We ran PBEsol on Mg6SSe5 (space group P-62m, no. 189) and found that its ΔHf is -1.3 eV/atom.